DFT results

We ran PET-OMat-S (machine-learned potential) on Ga3In5NAs7 (#146) and found that its volume is 23.4 Å^3/atom.
When Ti4Co5Cu (P4/mmm) is calculated with PET-OMat-S (machine-learned potential), the stiffness matrix element C44 is 71.53 GPa and the Voigt-Reuss-Hill Poisson ratio ν_VRH is 0.324.
We ran r2SCAN on La substituting for Ca (8-fold site) in Ca4IrO6 (R-3c) (1 in 16) (remark: doubtful) and found that its substitution energy is -1.90 eV.
When a (110)-oriented surface of RuBa2LiO6 (#225) (8.5 Å thick layer) is calculated with r²SCAN+D3(BJ)-ATM, the WF is 5.10 eV.